Computed values

Crystal; Space group; Case; Method; Remark; Cleavage energy [J/m²]
ordered Hf0.5Ti0.5Se1.5Te0.5; Pm; 2D form, 2 layers; rVV10; -; 0.42
ordered In0.25Ga0.75Te0.5Se0.5; Cm; 2D form, 1 layer; r2SCAN+D3(BJ); -; 0.25
ordered Hf0.75Ti0.25S1.25Se0.75; Cm; 2D form, 1 layer; rVV10; -; 0.38
VTe2H; R3m; 2D form, 3 layers; rVV10; -; 0.47
TeAsI; P2_1/m; 2D form, 1 layer; HSE06+D3; -; 0.18
PbClI; P3m1; 2D form, 4 layers; vdW-DF-cx; -; 0.28
SnS2; R-3m; sheet, 2 layers; rVV10; -; 0.37
Zr2VS4Te2; Cm; 2D form, 1 layer; r2SCAN+D3(BJ); -; 0.28
SbSeO; C2; 2D form, 3 layers; rVV10; -; 0.54
InSeF; C2/m; sheet, 1 layer; rev-vdW-DF2; -; 0.22
MnSn2O2Cl2; C2/m; 2D form, 2 layers; rVV10; not the ground state; 0.40
SnBiSe; P3m1; sheet, 1 layer; rVV10; -; 0.92
NbCoTe2; P3m1; sheet, 2 layers; LDA; -; 0.36
MgSnAt4; C2/m; 2D form, 2 layers; LDA; -; 0.13
HfTeHI; R3m; 2D form, 3 layers; r2SCAN+D3(BJ); -; 0.50
SbVS4; P2/m; 2D form, 2 layers; rev-vdW-DF2; -; 0.29
CaTlSCl; R3m; 2D form, 3 layers; optB88-vdW; -; 0.76
2H-WS2; P63/mmc; sheet, 1 layer; r2SCAN+D3(BJ); -; 0.46
PtV2S6; C2/m; 2D form, 1 layer; r2SCAN+D3(BJ); -; 0.50
ZrSeTe; P63mc; sheet, 3 layers; rVV10; -; 0.39
C3NH5Br; P-1; 2D form, 1 layer; r2SCAN+D3(BJ); -; 0.29
ZrSnS3Se; Pmn2_1; 2D form, 1 layer; rVV10; -; 0.35
ZrSe2Br2; P-1; 2D form, 2 layers; r2SCAN+D3(BJ); -; 0.26
BiNO4; Aem2; 2D form, 2 layers; MACE-MPA-0+D3(BJ) (machine-learned potential); -; 0.03